Q: What does r2SCAN + T-matrix and Boltzmann transport give for the oxygen monovacancy (V_O) in α-Al2O3 in R-3c (+2 charge state, 1 × 10²⁰ defects per cm³, excluding scattering by free carriers, isotropic average) (remark: this method missed its lab check on dopants that give free carriers; the defect's scattering is probably a little low; a lower structure may have been missed; this charge state may not be the stable one)?
A: The reduction of the lattice thermal conductivity at 300 K is 17 % and the added thermal resistivity at 300 K is 5.2 m K/kW.

Task: estimate the B3LYP-D4/C-PCM result for the first transition state of the Si-N bond-breaking wet-etch reaction between aqueous HF and Si(NH2)F2-NH2 (SiN_x cluster model) (3 further explicit waters, etchant at 1 mol/L, associative path; at this point: Si-O forms and H transfer).
Answer: Si-N distance (bond to the leaving group) 1.688 Å, magnitude of the imaginary frequency 39 cm-1, Si-O distance (forming bond) 3.094 Å and angle between the forming bond and the bond to the leaving group 70 degrees

Q: What does HSE06 on r2SCAN geometries give for an O atom (bonded to 1 In and 2 Ga; 3.26 Å from the defect) at an O vacancy holding one H (charge +1; as H on metal; the missing O was bonded to 3 In and 1 Ga; nearest metals Ga at 1.8 Å, In at 2.3 Å, In at 2.4 Å, Ga at 3.2 Å and In at 3.3 Å) in amorphous In-Ga oxide (In:Ga = 1:1) (remark: such values missed their lab check; a learned potential made the glass)?
A: The quadrupole coupling C_Q of ¹⁷O is 4.85 MHz.

Task: estimate the B3LYP-D4/C-PCM with 12 explicit outer waters result for the aqueous [Hg(NO3)(H2O)5]⁺ ion (octahedral, singlet, ligand bound by 1 O; ligand, in any protonation state: nitrate).
Answer: mean bond length from Hg to the ligand's O 2.594 Å, mean bond length from Hg to water 2.402 Å, number of hydrogen bonds donated to the outer waters 10 and number of hydrogen bonds accepted from the outer waters 6

Task: estimate the B3LYP-D4/C-PCM result for the cleavage of the Ge–Ge bond in the Ge cluster model GeH2F-GeH3 by aqueous HF2⁻ (1 M etchant, 3 more waters treated explicitly, associative channel) (remark: this method missed its lab check; ωB97M-V's barriers for Ge and SiGe are far above those from measured etch rates).
Answer: Gibbs energy rise at 25 °C (between the two points that set ωB97M-V's barrier) 154.1 kJ/mol

Task: estimate the r²SCAN result for an O atom (bonded to 1 In, 2 Ga and 1 Zn; 2.68 Å from the defect) at interstitial H (charge +1; as a hydroxyl; nearest metals Ga at 2.4 Å, In at 2.7 Å, In at 2.7 Å, Ga at 2.9 Å and Ga at 3.1 Å) in non-crystalline In–Ga–Zn oxide with [In]:[Ga]:[Zn] = 4:1:1 (remark: not checked against measurements; a learned potential made the glass; without the cell's charged background, about 0.2 eV higher per unit of positive charge; with the core hole its sign may differ).
Answer: initial-state O 1s binding-energy shift (relative to its element's mean in the defect-free film) 0.06 eV and initial-state O 1s binding-energy shift (relative to the same atom without the defect) 0.18 eV

Q: What does PBE0-D3(BJ) give for the gas-phase reaction V(NHtBu)4 → V(NH2)(NHtBu)3 + Me2C=CH2 (remark: not checked against measurements)?
A: The activation enthalpy at 298 K (one step) is 274.4 kJ/mol and the activation entropy at 298 K and 1 bar (one step) is -1 J/(mol K).

Task: estimate the rev-vdW-DF2 result for F adsorbed on free-standing single-layer h-BN (remark: depends on the cell's size; the conduction band edge is a weakly bound state; such values missed their lab check).
Answer: transition level below conduction band (+1/0) 4.87 eV

Q: What does RPBE give for interstitial O at the Σ11 (113)[1-10] symmetric tilt grain boundary in fluorite CoSi2 (GB solute coverage = 1.07 atoms nm⁻²) (remark: not checked against measurements)?
A: The segregation energy from the same sort of site in bulk CoSi2 (negative if bound) (most stable site) is -1.15 eV.

Task: estimate the r²SCAN result for NiAl in Pm-3m.
Answer: lattice constant a 2.860 Å
In experiments on it, a = 2.882 Å (B2).

Task: estimate the r²SCAN result for an In atom (bonded to 6 O at 2.11 to 2.40 Å) in amorphous In-Zn oxide (In:Zn = 1:3) (defect-free, quenched sample 2) (remark: such values missed their lab check, which had only other elements; a learned potential made the glass).
Answer: quadrupole coupling C_Q of ¹¹⁵In -199 MHz and field-gradient asymmetry η 0.66

Task: estimate the HSE06-D3(BJ)//r2SCAN+rVV10 result for the ligand transfer F* + GaCl3 → Cl* + GaFCl2, which hands Cl to a top Zn atom (originally bonded to 4 F and 1 O) on fluorinated wurtzite ZnO(10-10), with 11.9 F per nm² (1.34 nm² cell) (remark: not checked against measurements; a surface atom is also pulled from its site; the surface is metastable, as it has a lower form).
Answer: reaction energy (from the separated reactants to the adsorbed products, before desorption) -1.27 eV

Q: What does r2SCAN-D4//ωB97X-D3(BJ) give for electron-impact ion-pair formation from gas-phase ReOF5 giving ReF5⁺ and O⁻ (remark: not checked against measurements)?
A: The thermochemical threshold energy at 0 K is 13.97 eV.

Q: What does r²SCAN give for an O atom (bonded to 4 Zn; 2.68 Å from the defect) at an O vacancy holding two H (charge 0; as two H on metals; the missing O was bonded to 1 In and 3 Zn; nearest metals Zn at 2.0 Å, Zn at 2.1 Å, In at 2.4 Å, Zn at 2.6 Å and Zn at 2.6 Å) in amorphous indium-zinc oxide (1:5 In:Zn) (remark: such values missed their lab check; a learned potential made the glass)?
A: The quadrupole coupling C_Q of ¹⁷O is 2.09 MHz and the field-gradient asymmetry η is 0.76.

Q: What does ωB97M-V//ωB97X-D3(BJ) give for gaseous HfF(NH3) (name: amminefluorohafnium) (remark: not checked against measurements; a ground state's spin is unsure; more diffuse functions might bind the anion more)?
A: The adiabatic electron affinity is 0.02 eV and the anion vertical detachment energy is 0.02 eV.

Q: What does HSE06 ΔSCF on r2SCAN geometries give for Ga_i in ZB GaAs (charge +1, atom: Ga with 4 As at 2.41 to 2.55 Å and 1 Ga at 2.64 Å, bonded to the defect's own Ga) (remark: such values missed their lab check, which had only other elements; one k-point can split like atoms by about 0.3 eV)?
A: The core-level Ga 2p binding-energy shift (relative to the perfect crystal) is 0.36 eV.

Q: What does ωB97X-D3(BJ) give for gaseous Si(NiPr2) (name: (diisopropylamido)silicon)?
A: The zero-point energy is 5.359 eV.

Task: estimate the rev-vdW-DF2//r2SCAN+rVV10 result for the reaction [C5H7O2]* + WF6 → F* + [C5H7O2]WF5 at a full inhibitor layer of acetylacetone (enol) (bound by Hacac + NH2* → C5H7O2* + NH3; 3.4 per nm²) on amorphous Si3N4 with 4.3 NH2 and 4.3 NH per nm² (1.16 nm² cell) (remark: not checked against measurements; its edge-sharing tetrahedra may be unusually reactive; one patch of a glass that a learned potential made; the slab has a lower form).
Answer: reaction energy (from the separated reactants to the adsorbed products) -0.54 eV and reaction energy (from the separated reactants to the separated products) -0.17 eV

Task: estimate the B3LYP-D4/C-PCM result for the third transition state in the aqueous cleavage of the Si-N bond of Si(NH2)2(OH)-NHSiH3 (a cluster model of silicon nitride) by acid hydrolysis with H3O⁺ (no further explicit waters, etchant at 1 mol/L, associative path; at this point: Si-N breaks).
Answer: Si-N distance (bond to the leaving group) 2.944 Å and magnitude of the imaginary frequency 81 cm-1

Task: estimate the r2SCAN with semicore states result for the 24 Zn atoms in amorphous indium-zinc oxide (2:1 In:Zn) (pristine, quenched model 2) (remark: such values missed their lab check; a learned potential made the glass).
Answer: mean size of the quadrupole coupling C_Q of ⁶⁷Zn (over all) 20.4 MHz, mean size of the quadrupole coupling C_Q of ⁶⁷Zn (over the 21 bonded to 4 O) 21.9 MHz and mean size of the quadrupole coupling C_Q of ⁶⁷Zn (over the 3 bonded to 5 O) 10.2 MHz

Q: What does ωB97M-V/SMD//B3LYP-D4 give for aqueous Si(OH)3-H (before any attack on the bond shown by the dash)?
A: The Si-H Wiberg bond order (bond to the leaving group) is 0.85, the intrinsic atomic orbital charge on the central Si is 1.71 e, the intrinsic atomic orbital charge on the leaving H is -0.22 e, the HOMO energy is -11.606 eV and the LUMO energy (may be a diffuse state) is 0.813 eV.

Q: What does r2SCAN on r2SCAN+rVV10 geometries give for a free-standing slab model of the anatase (I41/amd) TiO2 (101) surface containing 6 cation layers (clean surface) (remark: not checked against measurements; these methods wrongly put other TiO2 phases below rutile)?
A: The energy relative to the bulk rutile (P42/mnm) phase is 94.4 meV per cation and the energy of the crystal that it was cut from relative to the bulk rutile (P42/mnm) phase is -42.5 meV per cation.

Task: estimate the r2SCAN-D4//ωB97X-D3(BJ) result for the gas-phase dissociative electron attachment e⁻ + ReOBr → ReO⁻ + Br (remark: not checked against measurements).
Answer: thermochemical threshold energy at 0 K 2.85 eV

Q: What does r2SCAN-D4/SMD//B3LYP-D4 give for the cleavage of the Si-N bond in Si(OH)3-N(SiH3)2 (a Si3N4 model cluster) by aqueous F⁻ (1 M etchant, 3 more waters treated explicitly, associative channel) (remark: this method missed its lab check)?
A: The Gibbs energy of the reactant complex relative to the separated reactants (25 °C) is 1.7 kJ/mol, the Gibbs energy of the first transition state relative to the separated reactants (Si-F forms, 25 °C) is 36.6 kJ/mol, the Gibbs energy of the first intermediate relative to the separated reactants (adduct, 25 °C) is 23.3 kJ/mol, the Gibbs energy of the second transition state relative to the separated reactants (H transfer, 25 °C) is 65.9 kJ/mol, the Gibbs energy of the second intermediate relative to the separated reactants (adduct, 25 °C) is 68.7 kJ/mol and the Gibbs energy of the product complex relative to the separated reactants (25 °C) is -8.2 kJ/mol.

Task: estimate the optB88-vdW//rev-vdW-DF2 result for the O-transfer step from adsorbed OBO to the Ir(111) surface, OBO* → BO* + O* (remark: not checked against measurements).
Answer: reaction energy (each species adsorbed separately) 0.67 eV

Task: estimate the harmonic transition-state theory on rev-vdW-DF2 result for the reaction Rh(cyclo[C(CHCH3)CHCHCHCH])* → Rh* + cyclo[C(CHCH3)CHCHCHCH]* on Rh(211) (remark: this method missed its lab check on barriers; close to its periodic image, so may depend on the cell's size).
Answer: log10 of the forward rate constant in s⁻¹ (200 °C) 8.1, log10 of the forward rate constant in s⁻¹ (300 °C) 9.0, log10 of the forward rate constant in s⁻¹ (400 °C) 9.6 and log10 of the backward rate constant in s⁻¹ (300 °C, per site at unit coverages) 9.6

Q: What does optB88-vdW//rev-vdW-DF2 give for dissociation of adsorbed SiHBr into SiH* and Br* on Si-terminated t-MoSi2(112) (tetragonal) (remark: not checked against measurements; the surface itself rearranges)?
A: The reaction energy (each species adsorbed separately) is -0.26 eV.

Q: What does rev-vdW-DF2//r2SCAN+rVV10 give for the reaction Al* + F* + SiH4(g) → AlH* + SiH3F(g) at the added Al atom (originally bonded to 5 F) on α-AlF3(01-12) with an added AlF3 monomer (surface area of 1.92 nm² per cell) (remark: not checked against measurements)?
A: The reaction energy of the ligand's uptake is 0.51 eV.

Q: What does r2SCAN with semicore states give for an O atom (bonded to 1 In, 1 Ga and 2 Zn at 1.90 to 2.23 Å) in non-crystalline In–Ga–Zn oxide with [In]:[Ga]:[Zn] = 2:1:3 (pristine, quenched model 2) (remark: such values missed their lab check; a learned potential made the glass)?
A: The quadrupole coupling C_Q of ¹⁷O is 4.03 MHz.

Q: What does B2GP-PLYP-D3(BJ)//ωB97X-D3(BJ) give for the gas-phase dissociative electron attachment e⁻ + HfCl3(O2CH) → HfCl3 + O2CH⁻ (remark: not checked against measurements)?
A: The thermochemical threshold energy at 0 K is 2.22 eV.

Q: What does RPBE//r2SCAN+rVV10 give for the reaction nPrCOOH → C4H7O* + O* + H* (in which further bonds part too; nPrCOOH = butanoic acid) on clean (110) facet of Mo (A = 1.12 nm² per cell) (remark: not checked against measurements; other bonds change too)?
A: The reaction energy (from the separated reactants to the adsorbed products) is -2.65 eV.

Q: What does r²SCAN give for an O atom (bonded to 2 In, 1 Ga and 1 Zn; 3.88 Å from the defect) at interstitial H (charge +1; as a hydroxyl; nearest metals In at 2.4 Å, In at 2.6 Å, In at 2.8 Å, In at 2.9 Å and In at 3.4 Å) in amorphous In-Ga-Zn oxide (In:Ga:Zn = 3:1:2) (remark: not checked against measurements; a learned potential made the glass; without the cell's charged background, about 0.2 eV higher per unit of positive charge; with the core hole its sign may differ)?
A: The initial-state O 1s binding-energy shift (relative to its element's mean in the defect-free film) is 0.60 eV and the initial-state O 1s binding-energy shift (relative to the same atom without the defect) is 0.49 eV.